Relaxed structures from a DFT study of these cases:
- a regular As-As bond with added H and F near the interface of Al2O3 on As-terminated In0.5Ga0.5As(001)
- a regular As-As bond near the interface of Al2O3 on As-terminated In0.5Ga0.5As(001)

They can include metastable forms and reference structures, such as a clean host or a free molecule. Learned potentials proposed many of the starting structures, and made any amorphous part.

A periodic cell (Al58As56FGa24H5In24O81), relaxed in r2SCAN:
249
Lattice="11.849 0 0 0 11.7451 0 -0.5169 -0.4714 31.2563" pbc="T T T"
As 0.958 0.736 0.218
As 7.958 2.076 0.199
As 4.163 4.708 0.187
As 8.127 7.726 0.249
As 10.667 4.829 0.4
H 5.268 5.734 0.385
As 0.692 6.494 0.494
As 3.501 9.357 0.621
As 9.614 9.688 0.627
In -0.025 2.75 1.561
In 5.816 8.713 1.554
Ga 2.677 11.465 1.598
Ga 8.54 0.001 1.725
In 5.743 2.939 1.663
Ga 2.649 5.702 1.894
Ga 9.023 5.931 1.858
In 11.708 8.602 1.879
As 4.133 1.3 3.011
As 10.101 1.376 3.104
As 7.407 4.404 3.112
As 4.205 7.182 3.182
As 7.278 10.168 3.208
As 1.442 4.105 3.299
As 1.417 10.124 3.298
As 10.155 7.278 3.515
Ga 8.709 2.819 4.577
In 5.678 11.654 4.64
Ga 2.871 2.711 4.677
In 5.734 5.705 4.694
Ga 2.826 8.628 4.676
In 11.606 11.606 4.666
In 11.739 5.633 4.776
Ga 8.672 8.743 4.771
As 1.443 1.278 6.133
As 7.344 1.348 6.087
As 4.149 10.139 6.148
As 4.191 4.188 6.174
As 10.044 4.215 6.164
As 1.475 7.171 6.174
As 7.308 7.213 6.17
As 10.062 10.168 6.212
Ga 8.69 -0.101 7.611
In 11.696 2.76 7.603
Ga 2.813 5.684 7.61
Ga 8.694 5.736 7.611
In 11.686 8.639 7.626
Ga 2.782 11.569 7.633
In 5.785 2.752 7.658
In 5.736 8.685 7.654
As 4.164 1.282 9.118
As 10.08 1.318 9.082
As 1.426 4.249 9.081
As 7.349 4.272 9.111
As 4.149 7.157 9.081
As 10.063 7.184 9.103
As 1.431 10.105 9.114
As 7.354 10.166 9.099
Ga 2.796 2.785 10.543
Ga 8.742 2.804 10.537
In 5.775 -0.157 10.625
In 11.672 -0.154 10.555
In 5.717 5.713 10.59
In 11.644 5.68 10.565
Ga 2.785 8.593 10.557
Ga 8.708 8.689 10.569
As 1.399 1.363 12.004
As 7.387 1.389 12.04
As 1.391 7.136 12.032
As 7.316 7.205 12.023
As 4.196 10.021 12.012
As 4.133 4.225 12.079
As 10.087 4.192 12.076
As 10.099 10.144 12.056
Ga 2.804 -0.18 13.309
Ga 8.663 5.698 13.432
Ga 8.79 -0.036 13.494
Ga 2.693 5.646 13.532
In -0.176 8.62 13.516
In -0.146 2.772 13.621
In 5.808 2.831 13.569
In 5.751 8.595 13.621
As 4.151 1.223 14.795
As 1.459 10.205 14.825
As 9.987 7.121 14.896
As 7.439 10.23 14.88
As 4.034 7.069 15.013
As 7.33 4.388 15.081
As 10.142 1.333 15.167
As 1.394 4.223 15.189
In 5.679 -0.222 16.332
Ga 2.835 8.808 16.327
Ga 8.806 8.77 16.334
Ga 2.793 2.474 16.421
Ga 8.737 2.943 16.521
In 11.491 5.74 16.541
In -0.097 11.445 16.578
In 5.599 5.699 16.663
As 0.732 7.948 17.548
As 6.647 7.971 17.597
H 8.423 0.298 17.721
As 7.329 1.344 17.749
As 2.098 0.55 17.809
As 4.516 3.474 17.833
As 4.71 9.611 17.876
As 10.636 9.471 17.955
As 9.858 4.529 18.238
H 1.055 7.695 19.005
H 3.893 0.267 19.308
Al 2.857 3.982 19.393
O 1.274 4.686 19.727
O 6.728 5.853 19.736
O 9.496 -0.228 19.772
O -0.104 1.972 19.908
Al -0.297 3.768 19.852
O 4.517 0.453 20.063
Al 1.449 1.099 20.058
Al 8.534 5.846 20.061
Al 6.683 7.838 20.052
Al 7.458 1.733 20.177
F 10.082 7.026 20.191
O 6.883 9.611 20.195
Al 10.338 1.047 20.516
O 9.1 2.338 20.519
O 3.698 5.148 20.52
Al 5.584 10.79 20.535
Al 4.46 2.171 20.578
O 2.65 2.487 20.563
Al 8.268 10.647 20.578
O 6.115 2.808 20.66
Al 5.353 5.738 20.843
O 7.008 0.163 20.929
Al 2.031 5.839 21.049
O 5.189 7.518 21.018
O 1.137 -0.121 21.242
O 8.007 7.353 21.189
O 2.518 7.523 21.381
O 11.101 3.844 21.6
O 8.68 4.924 21.575
Al 9.837 8.098 21.647
O 0.346 6.372 21.661
O -0.32 8.913 21.864
O 9.133 9.789 21.85
O 4.635 10.128 21.934
Al 9.282 3.336 22.02
Al 3.965 8.386 21.994
O 10.502 0.748 22.273
Al 0.654 10.399 22.341
O 4.371 2.675 22.372
Al 6.16 3.364 22.421
O 6.155 5.163 22.353
Al 1.015 7.846 22.414
O 1.935 4.734 22.493
O 7.753 2.527 22.62
Al 0.13 4.967 22.649
Al 7.905 6.119 22.722
Al 2.689 3.193 22.759
O 1.97 9.399 22.989
O 9.522 7.079 23.096
Al 9.743 10.713 23.234
Al 11.362 1.865 23.346
O 1.217 2.394 23.322
Al 4.773 10.998 23.553
O 5.874 0.75 23.721
O 10.045 3.017 23.68
O 4.072 7.758 23.686
O 11.433 10.739 23.809
O 8.457 -0.05 23.942
Al 7.485 1.422 23.958
O 3.519 0.542 24.086
O 7.117 7.179 24.133
O 1.202 7.338 24.124
O 6.051 3.185 24.256
O 8.271 4.941 24.302
O 11.442 5.15 24.342
O 6.11 10.002 24.321
Al 4.637 1.953 24.419
O 9.084 9.4 24.529
O 3.231 3.313 24.583
Al 8.873 7.656 24.627
Al 2.572 8.579 24.562
Al 5.42 7.239 24.703
O 3.753 9.996 24.822
Al 9.883 4.363 24.867
Al 7.706 10.388 24.918
O -0.1 1.437 25.047
Al 6.671 4.655 25.015
Al 1.494 2.403 25.211
O 5.127 5.536 25.205
Al 0.81 6.073 25.329
Al -0.139 -0.275 25.387
Al 3.013 -0.276 25.647
O 7.915 1.664 25.735
Al 3.628 4.648 25.763
O 2.483 5.915 25.921
O 1.353 10.757 25.922
O 9.564 6.926 26.016
Al 5.306 9.86 25.96
O 4.955 1.964 26.231
O 0.99 3.706 26.24
O 2.455 1.322 26.26
O 5.324 8.102 26.268
O 2.254 8.461 26.325
O 9.835 3.49 26.407
O 10.296 0.008 26.454
Al 9.562 1.679 26.525
O 7.103 10.24 26.557
Al 6.579 2.344 26.698
O 6.814 4.11 26.677
O 4.41 11.126 26.849
O 0.317 6.707 26.923
Al 10.604 7.542 27.263
O 11.159 9.242 27.267
Al 1.149 9.568 27.34
O 3.546 3.872 27.405
Al 3.518 2.054 27.502
Al 2.161 6.996 27.462
Al 1.104 3.66 27.975
Al 5.217 7.625 28
Al 10.626 10.821 27.972
Al 9.693 3.714 28.245
O 3.844 6.535 28.226
Al 7.691 10.02 28.229
O 9.402 1.929 28.307
Al 6.764 4.851 28.28
O 6.92 2.041 28.37
O 6.599 6.587 28.38
O 8.41 8.47 28.368
O 0.467 11.144 28.358
O 1.87 2.141 28.6
Al 4.759 11.235 28.611
O 11.349 4.107 28.665
O 8.465 4.91 28.724
O 1.703 5.275 28.703
O 1.785 8.453 28.66
O 4.719 9.164 28.744
O 9.052 11.111 28.704
O 4.468 1.351 28.868
Al 3.635 4.892 28.942
O 10.35 6.759 28.854
O 6.552 11.19 28.966
Al 8.44 6.854 29.07
Al 8.019 0.82 29.151
O 5.442 4.107 29.177
O 2.987 11.045 29.162
Al 1.566 0.468 29.331
Al -0.076 5.726 29.345
Al 3.084 9.281 29.566
Al 5.696 2.365 29.652
H 9.521 9.418 30.454

A periodic cell (Al58As56FGa24H5In24O81, charge +1, net moment 1 μB), relaxed in r2SCAN:
249
Lattice="11.849 0 0 0 11.7451 0 -0.5169 -0.4714 31.2563" pbc="T T T"
As 0.901 0.691 0.221
As 4.104 4.663 0.204
As 7.955 2.057 0.298
As 8.103 7.712 0.259
As 10.611 4.764 0.389
H 5.212 5.677 0.442
As 0.632 6.438 0.513
As 3.445 9.302 0.637
As 9.591 9.664 0.642
In 5.773 8.674 1.542
In 11.771 2.697 1.561
Ga 2.618 11.411 1.599
In 5.691 2.878 1.686
Ga 8.508 11.699 1.745
Ga 8.975 5.878 1.841
Ga 2.591 5.648 1.902
In 11.664 8.55 1.885
As 4.081 1.236 2.994
As 10.07 1.318 3.103
As 7.361 4.357 3.096
As 4.166 7.125 3.154
As 7.241 10.11 3.193
As 1.397 4.041 3.283
As 1.372 10.066 3.292
As 10.109 7.213 3.498
Ga 8.666 2.759 4.541
Ga 2.79 8.562 4.638
In 11.564 11.544 4.649
In 5.638 11.595 4.608
Ga 2.828 2.646 4.651
In 11.699 5.57 4.743
In 5.687 5.65 4.665
Ga 8.627 8.675 4.742
As 7.313 1.28 6.041
As 1.408 1.209 6.093
As 4.155 4.12 6.13
As 10.013 4.139 6.11
As 1.444 7.099 6.125
As 7.27 7.143 6.129
As 4.113 10.068 6.091
As 10.022 10.094 6.173
In 11.658 2.688 7.547
Ga 8.666 5.651 7.531
In 5.754 2.683 7.596
Ga 2.777 5.61 7.553
In 5.695 8.619 7.588
In 11.652 8.561 7.562
Ga 2.747 11.487 7.56
Ga 8.653 11.57 7.556
As 4.136 1.191 9.022
As 10.052 1.236 9.017
As 1.397 4.167 9.015
As 7.34 4.19 9.029
As 4.118 7.087 9.008
As 10.036 7.083 9.013
As 1.405 10.023 9.034
As 7.316 10.083 9.027
Ga 2.773 2.68 10.432
Ga 8.673 8.575 10.446
Ga 8.714 2.716 10.457
In 5.719 5.648 10.469
In 11.614 5.596 10.482
Ga 2.753 8.519 10.471
In 5.737 11.512 10.531
In 11.652 11.503 10.465
As 1.4 1.253 11.907
As 7.354 1.288 11.944
As 4.166 4.11 11.905
As 1.367 7.06 11.931
As 7.295 7.123 11.939
As 4.171 9.944 11.925
As 10.067 10.007 11.905
As 10.068 4.096 11.988
Ga 2.797 11.473 13.239
Ga 2.732 5.523 13.296
Ga 8.635 5.591 13.32
Ga 8.755 11.539 13.309
In -0.218 8.539 13.406
In -0.158 2.65 13.497
In 5.785 2.742 13.462
In 5.739 8.541 13.514
As 4.118 1.175 14.731
As 1.376 10.151 14.727
As 4.023 6.946 14.819
As 9.937 7.035 14.788
As 7.409 10.165 14.822
As 10.122 1.089 14.932
As 1.49 4.122 14.924
As 7.321 4.289 14.983
Ga 2.659 8.579 16.058
Ga 8.744 2.681 16.213
In -0.262 5.593 16.201
Ga 8.791 8.686 16.248
In 5.761 -0.1 16.267
Ga 2.763 2.447 16.361
In 5.518 5.583 16.524
In -0.113 11.405 16.56
As 0.659 7.78 17.42
As 4.678 9.465 17.354
As 6.583 7.859 17.507
As 10.592 3.648 17.564
H 8.435 0.266 17.799
As 2.034 0.558 17.769
As 7.37 1.345 17.785
As 4.495 3.469 17.757
As 10.62 9.348 17.873
H 4.323 9.618 18.823
H 1.071 7.515 18.852
Al 2.96 4.041 19.428
F 10.15 5.533 19.568
O 9.667 -0.142 19.75
Al -0.232 3.878 19.846
O 1.367 4.776 19.763
O 6.949 5.997 19.883
Al 6.893 7.992 19.941
Al 1.541 1.145 20.076
O 0.009 2.082 20.061
O 6.91 9.788 20.138
Al 7.478 1.873 20.235
O 4.619 0.443 20.297
Al 8.662 5.949 20.271
Al 10.407 1.181 20.524
O 2.744 2.549 20.545
O 9.14 2.494 20.518
O 3.818 5.262 20.521
O 8.698 7.712 20.528
Al 8.377 10.777 20.503
Al 4.486 2.07 20.719
O 6.095 2.908 20.708
Al 5.73 11.003 20.807
Al 5.477 5.844 20.88
O 7.226 0.298 21.037
Al 2.123 5.936 21.052
O 5.436 7.629 21.067
O 1.148 -0.036 21.293
O 2.641 7.616 21.422
O 11.109 3.983 21.602
O 0.396 6.491 21.633
O 8.702 5.066 21.777
Al 9.831 8.398 21.781
O -0.309 8.996 21.896
O 9.119 10.021 21.919
Al 9.33 3.423 22.076
Al 4.138 8.414 22.05
O 4.766 10.135 22.069
O 10.466 0.882 22.309
O 6.191 5.239 22.437
Al 1.085 7.948 22.416
Al 0.669 10.501 22.401
O 4.38 2.754 22.472
Al 6.149 3.43 22.476
O 1.988 4.852 22.509
Al 0.174 5.083 22.647
O 7.777 2.646 22.658
Al 2.719 3.314 22.841
O 1.957 9.489 23.05
Al 7.874 6.007 23.059
O 9.281 7.267 23.061
Al 9.74 11.028 23.229
Al 11.405 1.957 23.383
O 1.238 2.519 23.351
Al 4.789 11.059 23.646
O 5.875 0.834 23.735
O 10.09 3.111 23.727
O 4.111 7.794 23.742
O 11.412 10.854 23.825
Al 7.447 1.585 24.045
O 8.464 0.138 24.054
O 1.237 7.397 24.116
O 3.527 0.588 24.161
O 6.093 3.218 24.324
O -0.404 5.259 24.345
O 7.082 7.194 24.271
O 6.147 10.12 24.423
Al 4.632 2.004 24.479
O 8.27 4.94 24.488
Al 2.584 8.65 24.597
O 9.075 9.548 24.574
O 3.239 3.37 24.656
Al 8.814 7.834 24.692
Al 5.387 7.252 24.828
O 3.775 10.038 24.885
Al 9.948 4.402 24.968
Al 7.734 10.551 25.012
O -0.044 1.479 25.052
Al 6.654 4.645 25.195
Al 1.514 2.447 25.26
O 5.12 5.545 25.314
Al 0.816 6.177 25.344
Al -0.138 -0.214 25.431
Al 3.016 -0.238 25.716
O 7.874 1.735 25.85
Al 3.599 4.684 25.86
O 1.351 10.79 25.937
O 2.474 5.968 25.957
O 9.58 7.024 25.99
Al 5.336 9.917 26.04
O 2.452 1.36 26.323
O 4.941 2.011 26.295
O 0.989 3.747 26.279
O 5.325 8.159 26.351
O 2.249 8.499 26.352
O 10.306 0.1 26.509
O 9.852 3.522 26.495
Al 9.515 1.733 26.636
O 7.124 10.316 26.641
O 6.783 4.108 26.826
Al 6.542 2.346 26.851
O 0.299 6.776 26.933
O 4.414 11.169 26.92
Al 10.584 7.609 27.287
O 11.144 9.307 27.289
Al 1.137 9.608 27.363
O 3.52 3.904 27.486
Al 2.147 7.036 27.509
Al 3.497 2.083 27.584
Al 1.107 3.704 28.016
Al 10.63 10.881 28.019
Al 5.207 7.667 28.081
O 3.837 6.572 28.274
Al 7.704 10.053 28.302
O 9.374 1.973 28.408
Al 9.694 3.748 28.368
Al 6.751 4.892 28.404
O 6.59 6.628 28.438
O 8.425 8.496 28.379
O 0.48 11.188 28.368
O 6.896 2.054 28.51
O 1.856 2.179 28.658
O 11.361 4.149 28.712
O 1.688 5.35 28.719
O 1.762 8.494 28.684
Al 4.754 11.256 28.69
O 8.463 4.962 28.788
O 4.702 9.205 28.812
O 9.059 11.15 28.764
O 4.456 1.38 28.937
O 10.351 6.799 28.868
Al 3.619 4.938 29.013
Al 8.446 6.893 29.117
O 6.55 11.199 29.055
O 2.979 11.078 29.226
Al 8.005 0.833 29.265
O 5.424 4.145 29.272
Al 1.555 0.497 29.38
Al -0.073 5.779 29.365
Al 3.054 9.311 29.611
Al 5.652 2.399 29.772
H 9.512 9.389 30.472

A periodic cell (Al58As56FGa24H5In24O81), relaxed in r2SCAN:
249
Lattice="11.849 0 0 0 11.7451 0 -0.5169 -0.4714 31.2563" pbc="T T T"
As 0.927 0.738 0.227
As 7.945 2.077 0.242
As 4.135 4.715 0.208
As 8.118 7.741 0.263
As 10.654 4.841 0.405
H 5.243 5.739 0.397
As 0.677 6.507 0.498
As 3.472 9.356 0.636
As 9.602 9.703 0.64
In 11.809 2.761 1.563
In 5.797 8.726 1.554
Ga 2.654 11.473 1.6
Ga 8.525 0.01 1.743
In 5.725 2.946 1.678
Ga 2.628 5.721 1.907
Ga 9.01 5.943 1.862
In 11.698 8.617 1.88
As 4.112 1.31 3.007
As 10.089 1.391 3.107
As 7.393 4.42 3.108
As 4.193 7.198 3.183
As 7.259 10.178 3.209
As 1.424 4.119 3.299
As 1.4 10.14 3.3
As 10.146 7.291 3.511
Ga 8.696 2.837 4.571
In 5.663 11.672 4.635
Ga 2.859 2.728 4.67
In 5.727 5.723 4.687
Ga 2.815 8.649 4.669
In 11.595 11.627 4.663
In 11.728 5.651 4.775
Ga 8.664 8.757 4.761
As 1.433 1.3 6.12
As 7.33 1.368 6.073
As 4.132 10.162 6.137
As 4.182 4.207 6.157
As 10.031 4.233 6.153
As 1.466 7.193 6.161
As 7.305 7.227 6.154
As 10.05 10.184 6.197
Ga 8.678 -0.083 7.587
In 5.777 2.777 7.642
In 11.688 2.783 7.586
Ga 2.809 5.709 7.587
Ga 8.689 5.753 7.598
In 5.729 8.703 7.618
In 11.681 8.665 7.61
Ga 2.77 11.598 7.621
As 10.074 1.332 9.048
As 4.157 7.176 9.049
As 4.149 1.319 9.098
As 1.422 4.28 9.05
As 7.342 4.293 9.093
As 10.062 7.205 9.079
As 1.421 10.135 9.096
As 7.333 10.184 9.059
In 11.658 -0.126 10.54
Ga 2.781 2.829 10.523
Ga 8.74 2.813 10.5
In 11.652 5.709 10.542
Ga 2.805 8.628 10.51
Ga 8.689 8.71 10.52
In 5.758 -0.136 10.581
In 5.711 5.734 10.572
As 1.391 1.402 11.972
As 7.383 1.386 11.986
As 10.095 4.199 12.021
As 1.433 7.171 11.976
As 7.323 7.223 11.988
As 4.188 10.057 11.983
As 10.054 10.164 12.004
As 4.136 4.252 12.07
Ga 2.8 -0.134 13.278
Ga 8.67 5.69 13.373
In -0.171 8.651 13.395
Ga 8.748 -0.034 13.472
In 5.8 2.794 13.519
Ga 2.718 5.711 13.514
In -0.153 2.803 13.598
In 5.789 8.658 13.566
As 1.289 10.355 14.717
As 4.136 1.238 14.792
As 10.071 7.103 14.77
As 7.416 10.264 14.915
As 7.311 4.375 14.99
As 4.044 7.229 15.002
As 10.111 1.35 15.123
As 1.409 4.271 15.137
Ga 8.946 8.777 16.161
Ga 2.554 8.945 16.198
Ga 2.796 2.557 16.404
Ga 8.643 2.882 16.434
In 5.556 11.484 16.399
In 5.563 5.702 16.539
In 11.477 5.717 16.495
In -0.109 -0.165 16.633
As 7.31 7.47 17.484
As 0.658 7.952 17.48
As 4.58 9.222 17.493
H 8.365 0.281 17.739
H 8.385 6.402 17.722
As 2.112 0.639 17.78
As 7.261 1.323 17.776
As 4.565 3.543 17.756
As 10.626 9.497 17.878
As 9.984 4.406 18.266
H 1.117 7.785 18.912
Al 3 3.971 19.445
F 4.345 9.814 19.443
O 9.563 -0.261 19.753
O 1.393 4.675 19.751
Al -0.156 3.716 19.873
O 6.85 5.878 19.864
Al 6.938 7.833 19.897
O -0.007 1.931 19.992
Al 8.616 5.693 19.962
Al 1.594 1.058 20.105
O 6.898 9.605 20.065
Al 7.425 1.716 20.221
O 4.472 0.419 20.357
O 8.768 7.462 20.438
Al 10.377 1.029 20.498
O 9.105 2.311 20.526
Al 8.262 10.653 20.503
Al 5.475 10.764 20.543
O 3.805 5.173 20.577
O 2.731 2.535 20.669
O 6.091 2.819 20.728
Al 4.487 2.012 20.809
O 7.05 0.133 20.931
Al 5.454 5.762 20.912
Al 2.11 5.851 21.05
O 5.442 7.533 21.069
O 1.157 -0.125 21.294
O 2.613 7.53 21.406
O 11.135 3.863 21.588
O 8.728 4.949 21.604
O 0.363 6.401 21.6
Al 9.827 8.245 21.68
O -0.327 8.906 21.852
O 9.077 9.862 21.877
Al 9.323 3.315 22.013
Al 4.127 8.34 21.997
O 4.723 10.044 22.05
O 10.492 0.725 22.278
O 6.229 5.146 22.437
Al 1.062 7.861 22.397
Al 0.644 10.409 22.381
O 4.404 2.693 22.526
Al 6.18 3.346 22.484
O 1.962 4.778 22.511
Al 0.16 4.999 22.629
O 7.786 2.547 22.655
Al 2.696 3.218 22.76
Al 7.928 5.9 22.923
O 9.29 7.156 23.011
O 1.918 9.399 23.044
Al 9.718 10.847 23.205
Al 11.405 1.835 23.336
O 1.231 2.42 23.311
Al 4.799 10.989 23.582
O 10.094 2.992 23.672
O 4.094 7.719 23.707
O 5.885 0.76 23.765
O 11.393 10.727 23.823
O 8.469 0.022 24.019
Al 7.47 1.479 24.027
O 3.529 0.524 24.123
O 1.222 7.295 24.093
O 7.085 7.055 24.24
O 6.113 3.162 24.331
O 11.429 5.17 24.32
Al 4.628 1.951 24.445
O 8.312 4.853 24.387
O 6.133 10.016 24.381
O 9.051 9.433 24.532
O 3.206 3.303 24.628
Al 8.801 7.713 24.64
Al 2.579 8.568 24.562
Al 5.383 7.19 24.779
Al 9.951 4.284 24.9
O 3.762 9.971 24.855
O -0.044 1.394 25.018
Al 7.715 10.446 24.971
Al 6.675 4.646 25.112
Al 1.513 2.386 25.217
O 5.105 5.486 25.275
Al 0.809 6.075 25.324
Al -0.145 -0.296 25.402
Al 3.014 -0.296 25.672
O 7.894 1.662 25.817
Al 3.597 4.617 25.815
O 2.469 5.898 25.944
O 1.347 10.738 25.937
O 9.556 6.963 25.981
Al 5.313 9.851 25.994
O 0.964 3.685 26.242
O 2.448 1.3 26.291
O 4.932 1.979 26.271
O 5.321 8.091 26.315
O 2.232 8.433 26.322
O 10.308 0.028 26.49
O 9.855 3.449 26.451
Al 9.524 1.659 26.606
O 7.108 10.252 26.607
Al 6.551 2.337 26.764
O 6.819 4.1 26.758
O 0.293 6.7 26.909
O 4.412 11.116 26.882
Al 10.586 7.542 27.251
O 11.143 9.241 27.27
Al 1.136 9.55 27.342
Al 3.494 2.033 27.541
O 3.5 3.854 27.457
Al 2.143 6.977 27.476
Al 1.099 3.654 27.98
Al 5.206 7.615 28.047
Al 10.62 10.813 27.998
O 3.834 6.523 28.25
Al 9.689 3.704 28.303
Al 7.686 10.015 28.271
O 9.376 1.927 28.377
O 6.894 2.022 28.43
Al 6.755 4.846 28.353
O 6.59 6.581 28.429
O 8.404 8.463 28.386
O 0.461 11.121 28.38
O 1.845 2.128 28.623
Al 4.747 11.218 28.647
O 11.349 4.1 28.687
O 1.68 5.29 28.705
O 1.77 8.439 28.664
O 9.046 11.111 28.731
O 8.463 4.908 28.769
O 10.342 6.754 28.846
O 4.703 9.155 28.782
O 4.447 1.336 28.908
Al 3.614 4.889 28.978
O 6.541 11.172 29.021
Al 8.441 6.855 29.101
Al 7.997 0.805 29.209
O 5.42 4.096 29.218
O 2.971 11.034 29.185
Al 1.548 0.455 29.349
Al -0.086 5.727 29.352
Al 3.058 9.271 29.583
Al 5.665 2.354 29.702
H 9.51 9.428 30.467
